{"formula": "LaFe2O6", "sg": "P-31m", "xc": "r2SCAN", "heat of formation [eV atom⁻¹]": -2.1}